{"formula": "chlorinated α-Al2O3(0001), with 5.1 terminal Cl and 5.1 bridging OH per nm²", "case": "recoil ejection of OH from the surface, kick along the outward normal to the group OH as a whole, which has 3 O-Al bonds to the surface and whose O lies 2.63 Å below the highest atom, 1.37 nm² cell at 0 K, one trajectory after a recoil of 10.66 eV", "xc": "r²SCAN molecular dynamics", "peak restoring force on the OH group [eV/Å]": 6.51, "distance risen by the OH when the restoring force peaks [Å]": 1.45, "OH exit angle relative to the normal as it clears the surface [degrees]": 14, "in-plane translational energy of OH on leaving the surface [eV]": 0.05, "rotational and vibrational kinetic energy of OH on leaving the surface [eV]": 0.15, "kinetic energy E_k of the slab as the OH comes free of the surface [eV]": 1.22}